DFT results

| Crystal | Symmetry | Method | Result |
|---|---|---|---|
| CuAu₂Zn | P4/mmm | r²SCAN | nearest neighbours (Cu–Au) 2.68 Å; nearest neighbours (Au–Zn) 2.71 Å |
| AuTeCl₇ | P1̄ | r²SCAN+rVV10 | nearest neighbours (Au–Cl) 2.29 Å; nearest neighbours (Te–Cl) 2.33 Å |
| ZnPtO3 | R-3 | r²SCAN | nearest neighbours (Zn–O) 1.98 Å; nearest neighbours (Pt–O) 2.01 Å |
| Pr₂NdPmN₄ | P2/m | r²SCAN | nearest neighbours (Pm–N) 2.57 Å; nearest neighbours (Nd–N) 2.58 Å; nearest neighbours (Pr–N) 2.60 Å |
| Pt₄Cd₃Al | P4/mmm | r²SCAN | nearest neighbours (Pt–Al) 2.60 Å; nearest neighbours (Pt–Cd) 2.85 Å |
| Ba₂CaPdO₆ | Fm3̄m | r²SCAN | nearest neighbours (Pd–O) 1.94 Å; nearest neighbours (Ca–O) 2.24 Å; nearest neighbours (Ba–O) 2.96 Å |
| RbAu₂PS₄ | I222 | r²SCAN+rVV10 | nearest neighbours (P–S) 2.07 Å; nearest neighbours (Au–S) 2.32 Å; nearest neighbours (Rb–S) 3.44 Å |
| La₈SiAs₃Te₄ | R3̄m | r²SCAN+rVV10 | nearest neighbours (La–Si) 3.04 Å; nearest neighbours (La–As) 3.06 Å; nearest neighbours (La–Te) 3.27 Å |
| LiCdCl₃ | P2₁/m | r²SCAN+rVV10 | nearest neighbours (Li–Cl) 2.37 Å; nearest neighbours (Cd–Cl) 2.60 Å |
| Y₁₂Ru₃In₂ | I4/mmm | r²SCAN | nearest neighbours (Y–Ru) 2.84 Å; nearest neighbours (Y–In) 3.10 Å |
| Nb₃MoGa | Imma | r²SCAN | nearest neighbours (Nb–Ga) 2.75 Å; nearest neighbours (Nb–Mo) 2.78 Å; nearest neighbours (Nb–Nb) 2.83 Å |
| MgMnTeO6 | P-31c | r²SCAN+U | nearest neighbours (Mn–O) 1.90 Å; nearest neighbours (Te–O) 1.92 Å; nearest neighbours (Mg–O) 2.15 Å |
| CsKHgBr₄ | P2₁/m | r²SCAN+rVV10 | nearest neighbours (Hg–Br) 2.60 Å; nearest neighbours (K–Br) 3.25 Å; nearest neighbours (Cs–Br) 3.50 Å |
| YScInGa | F4̄3m | r²SCAN | nearest neighbours (Sc–In) 3.09 Å; nearest neighbours (Y–Ga) 3.09 Å; nearest neighbours (Y–In) 3.09 Å |
| Ti₂I₃Cl | Pmn2₁ | r²SCAN+U+rVV10 | nearest neighbours (Ti–Cl) 2.59 Å; nearest neighbours (Ti–I) 2.91 Å |
| Ce₄GaSbS₉ | Aea2 | r²SCAN | nearest neighbours (Ga–S) 2.28 Å; nearest neighbours (Sb–S) 2.46 Å; nearest neighbours (Ce–S) 2.79 Å |